Simulation summary

According to MACE-MPA-0 (machine-learned potential), orthorhombic Zr2NbCo2 in Immm, #71 (+3.6% (001) biaxial strain) has a lowest Γ-point phonon frequency excluding acoustic modes (imaginary reported as negative) of 77.61 cm-1.
According to r2SCAN+D3(BJ), trigonal PtSeTe in P-3m1, #164 (-1.5% strain applied along the [1-100] axis) has a lowest Γ-point phonon frequency excluding acoustic modes (imaginary reported as negative) of 35.22 cm-1.